Compound & Symmetry & Method & Remark & Alloy formation enthalpy from the I4/m parent compounds Ba$_{2}$CaReS$_{6}$ and Sr$_{2}$CaReS$_{6}$ [meV per atom] \\
\hline
BaSrCaReS$_{6}$ & I$\bar{4}$, #82 & PBEsol & doubtful: the cell and its end members may not have kept one structure & -2.343 \\